Simulation summary

The reaction O-Sn(NMe2)3* + H2O → O-Sn(NMe2)2(OH)* + HNMe2 (co-reactant's ligand exchange; following O-H* + Sn(NMe2)4 → O-Sn(NMe2)3* + HNMe2; the grafted Sn is bonded to one O of the surface) on α-cristobalite SiO2(101) with single silanols (one OH per surface Si) at 4.9 per nm² (1.63 nm² surface cell) was studied in HSE06-D3(BJ)//r²SCAN+rVV10 (remark: not checked against measurements), where its E_ads before reaction (negative = bound) equals -0.73 eV, its reaction energy ΔE, separated reactants → separated products equals -0.04 eV, its overall reaction energy at the best site found, separated reactants to separated products equals -0.24 eV, its energy change from separated reactants to products still adsorbed on the surface equals -0.68 eV and its energy cost of desorbing the gaseous product from the surface equals 0.64 eV. The reaction Ge-H* + MoO2Cl2 → Ge-MoO2Cl* + HCl (ligand exchange on a hydrogen-ended surface) on germanium (100)-(2×1) surface, dimer dangling bonds each saturated by one H (1.28 nm² surface cell) was studied in HSE06-D3(BJ)//r²SCAN+rVV10 (remark: not checked against measurements), where its E_ads before reaction (negative = bound) equals -0.68 eV, its reaction energy ΔE, separated reactants → separated products equals 0.10 eV, its energy change from separated reactants to products still adsorbed on the surface equals -0.15 eV and its energy cost of desorbing the gaseous product from the surface equals 0.25 eV. The etch step H2O2(g) → H2O (near the surface, with no covalent bond to it) + O (on its neighbour Si and a further Si), with the surface's Si-Si parted (the first reaction of H2O2 near the Si-Si back bond of (*Si)2(*SiH)SiH) on Si(100)-(2×1), with one H on each dimer atom (1.18 nm² cell) was studied in HSE06-D3(BJ)//r²SCAN+rVV10 with a ωB97M-V cluster correction (remark: not checked against measurements), where its E_ads before reaction (negative = bound) equals -0.27 eV and its reaction energy from the separated reactants to the product equals -5.07 eV. Within RPBE//r²SCAN+rVV10, the reaction PH3(g) + H* → PH2* + H2(g) (exchange with a surface group; the two bonds swap partners) at a surface Si atom on H-covered Si(001)-(2×1) whose reaction site has one C atom directly underneath (2.36 nm² surface cell) (remark: not checked against measurements) is found to have an E_ads before reaction (negative = bound) of 0.14 eV, a reaction energy ΔE, separated reactants → separated products of 0.05 eV, an energy change from separated reactants to products still adsorbed on the surface of 0.06 eV and an energy cost of desorbing the gaseous product from the surface of -0.01 eV. The etch step CH3F(g) → CH3 (on 1 O) + F (on 1 Sn) (CH3F breaking its C-F bond) on pristine rutile SnO2(110) (1.29 nm² surface cell) was studied in r²SCAN+rVV10 (remark: not checked against measurements; sensitive to the slab's thickness), where its adsorption energy E_ads before reaction (negative = exothermic) equals -0.94 eV and its reaction energy from separated reactants to product equals -2.29 eV. The etch step (*N)2(*NH)Si(OCH3) + H2O(g) → (*N)2Si(OCH3)(OH)···*NH2 (H2O adding across the Si-N back bond (to *NH)) on (0001) face of beta-Si3N4 carrying 6.0 NH2 and 6.0 NH groups per square nanometer (1.50 nm² surface cell) was studied in HSE06-D3(BJ)//r²SCAN+rVV10 with a CCSD(T) cluster correction (remark: not checked against measurements), where its adsorption energy E_ads before reaction (negative = exothermic) equals -0.45 eV and its reaction energy from separated reactants to product equals 0.92 eV. The reaction In(CH3)3(g) + H* → In(CH3)2* + CH4(g) (exchange with a surface group; the molecule's C atom bonds to the surface group's H atom, and the rest of the molecule stays on the surface) at a surface N atom on H-terminated AlN(000-1) (three out of four top-layer atoms carry H, 1.00 nm² simulation cell) was studied in r²SCAN+rVV10 (remark: not checked against measurements), where its E_ads before reaction (negative = bound) equals -1.76 eV, its reaction energy ΔE, separated reactants → separated products equals -1.33 eV, its energy change from separated reactants to products still adsorbed on the surface equals -1.53 eV and its energy cost of desorbing the gaseous product from the surface equals 0.20 eV. Within RPBE//r²SCAN+rVV10, the reaction Ge2H6(g) → GeH3* + GeH3* (dissociative adsorption; GeH3 goes to the Si atom and GeH3 to the Ge atom) at two bonded surface atoms (bare Si and bare Ge) on H-covered Si(110) surface, apart from the reacting sites (1.25 nm² surface cell) (remark: not checked against measurements) is found to have an E_ads before reaction (negative = bound) of 0.18 eV and a reaction energy at the most stable site found, from separated reactants to product of -1.11 eV. The reaction O-H* + HfCp(NMe2)3 → O-Hf(NMe2)3* + CpH (first ligand exchange) on monoclinic HfO2(-111) ALD starting surface with 2.3 terminal hydroxyls and 2.3 bridging hydroxyls (OH) per nm² (1.31 nm² surface cell) was studied in ωB97M-V//r²SCAN+rVV10 (remark: not checked against measurements), where its E_ads before reaction (negative = bound) equals -1.32 eV, its reaction energy ΔE, separated reactants → separated products equals -2.78 eV, its energy change from separated reactants to products still adsorbed on the surface equals -3.34 eV and its energy cost of desorbing the gaseous product from the surface equals 0.56 eV. The reaction GeH4(g) → GeH3* + H* (dissociative adsorption) at the two atoms of one dimer (bare Si and bare Si) on clean Si(001)-2x1, one P in the nearest non-bonded like site of the top layer (2.36 nm² surface cell) was studied in HSE06-D3(BJ)//r²SCAN+rVV10 (remark: not checked against measurements), where its E_ads before reaction (negative = bound) equals -0.49 eV and its reaction energy relative to the separated reactants equals -2.53 eV. The reaction Zn(CH3)2(g) → ZnCH3* + CH3* (dissociative adsorption; ZnCH3 goes to the As atom and CH3 to the Ga atom) at two top atoms that surface each other across a trough (bare Ga and bare As) on GaAs(110) surface without adsorbates (1.35 nm² surface cell) was studied in rev-vdW-DF2//r²SCAN+rVV10 (remark: not checked against measurements), where its E_ads before reaction (negative = bound) equals -0.47 eV and its reaction energy relative to the separated reactants equals -0.63 eV. Within RPBE//r²SCAN+rVV10, the reaction HfCl4 → HfCl3* + Cl* (dissociative adsorption) on unpassivated Ir(111) surface (1.02 nm² surface cell) (remark: not checked against measurements) is found to have an E_ads before reaction (negative = bound) of 0.09 eV and a reaction energy relative to the separated reactants of 0.27 eV. The reaction AlMe3 → AlMe2* + Me* (dissociative adsorption) on TiN(100) clean surface (1.16 nm² surface cell) was studied in RPBE//r²SCAN+rVV10 (remark: not checked against measurements; its electronic state is in doubt), where its E_ads before reaction (negative = bound) equals -0.49 eV, its reaction energy relative to the separated reactants equals 0.96 eV and its reaction energy at the most stable site found, from separated reactants to product equals 0.61 eV. The ligand transfer O* + CCl4 → O-CCl3* + Cl*, which hands Cl to a top Al atom (originally bonded to 3 O) on clean α-Al2O3(0001) (1.37 nm² surface cell) was studied in RPBE//r²SCAN+rVV10 (remark: not checked against measurements), where its E_ads before reaction (negative = bound) equals 0.10 eV. Within rev-vdW-DF2//r²SCAN+rVV10, the reaction Ru(dmbd)(CO)3 → Ru(dmbd)(CO)2* + CO* (dissociative adsorption; dmbd = 2,3-dimethylbutadiene) on unpassivated Ru(0001) surface (1.01 nm² surface cell) (remark: not checked against measurements) is found to have an E_ads before reaction (negative = bound) of -3.40 eV, a reaction energy relative to the separated reactants of -3.38 eV and a reaction energy at the most stable site found, from separated reactants to product of -4.12 eV. The reaction O-GaMe2* + H2O → O-GaMe(OH)* + CH4 (co-reactant's ligand exchange; following O-H* + GaMe3 → O-GaMe2* + CH4; the grafted Ga is bonded to one O and one OH of the surface) on wurtzite-phase ZnO(0001) ALD starting surface with 5.6 bridging hydroxyls (OH) per nm² (1.08 nm² surface cell) was studied in RPBE//r²SCAN+rVV10 (remark: not checked against measurements; the polar slab has an unscreened field), where its E_ads before reaction (negative = bound) equals -0.67 eV, its reaction energy ΔE, separated reactants → separated products equals -1.23 eV, its overall reaction energy at the best site found, separated reactants to separated products equals -1.28 eV, its energy change from separated reactants to products still adsorbed on the surface equals -0.97 eV and its energy cost of desorbing the gaseous product from the surface equals -0.27 eV. Within r²SCAN+rVV10, the reaction H(g) + H* → H2(g) (abstraction by a radical) at a surface N atom on H-covered GaN(000-1) (H on three top atoms in four, 1.05 nm² cell) (remark: not checked against measurements) is found to have an E_ads before reaction (negative = bound) of -0.09 eV, a reaction energy ΔE, separated reactants → separated products of 0.05 eV, an energy change from separated reactants to products still adsorbed on the surface of -0.02 eV and an energy cost of desorbing the gaseous product from the surface of 0.07 eV. Within RPBE//r²SCAN+rVV10, the etch step HF(g) → F (on 3 Ta) + H (on 3 Ta) (HF breaking its H-F bond) on (110)-oriented tantalum with a clean surface (1.23 nm² surface cell) (remark: not checked against measurements) is found to have an E_ads before reaction (negative = bound) of -0.04 eV and a reaction energy from the separated reactants to the product of -2.36 eV. Within r²SCAN+rVV10, the etch step HCl(g) → Cl (on 1 Mo) + H (on 2 Mo) (HCl splitting its H-Cl bond, starting over Mo and S) on monolayer MoS2, with one top S in 16 missing (1.40 nm² surface cell) (remark: not checked against measurements) is found to have an E_ads before reaction (negative = bound) of -0.24 eV and a reaction energy from the separated reactants to the product of -0.07 eV. The reaction AsH3(g) → AsH2* + H* (dissociative adsorption) at the two atoms of one dimer (bare Ge and bare Ge) on clean Si0.75Ge0.25(001)-2×1, strained to the lattice of Si (−1.0%) (2.36 nm² cell) was studied in rev-vdW-DF2//r²SCAN+rVV10 (remark: not checked against measurements; one random arrangement of the alloy; the adsorbed state is at another site), where its E_ads before reaction (negative = bound) equals -0.80 eV. Within HSE06-D3(BJ)//r²SCAN+rVV10, the ligand transfer F* + HCl → Cl* + HF, which hands Cl to a top Al atom (originally bonded to 6 F) on 6-fold site of α-AlF3(01-12) (1.92 nm² surface cell) (remark: not checked against measurements) is found to have an E_ads before reaction (negative = bound) of -0.99 eV, an overall reaction energy, separated reactants to separated products of 0.25 eV, a reaction energy with products still adsorbed, relative to the separated reactants of -1.04 eV and a desorption energy of the gaseous reaction product of 1.29 eV. Within r²SCAN+rVV10, the etch step NF3(g) → 2 F (each on 1 Zr) + F (on 2 Zr) + N (on 1 O), which forms NO, where the NO is held as a cation (NF3 breaking its N-F bond) on clean m-ZrO2(-111) (1.33 nm² surface cell) (remark: not checked against measurements) is found to have an E_ads before reaction (negative = bound) of -0.48 eV and a reaction energy from the separated reactants to the product of -5.43 eV.